DFT results

1. ordered Mg0.25Cd0.25Zn0.5Se (I-42m): r2SCAN+rVV10 bulk modulus 59 GPa
2. Zn6VO16P3 (P1): DFT-r2SCAN bulk modulus 73 GPa